Computed values

Crystal & Symmetry & Theory & Mean atomic volume [Å³ per atom] \\
\hline
Tl$_{4}$MnI$_{6}$ & Im$\bar{3}$m & r2SCAN+U+rVV10 & 42.8 \\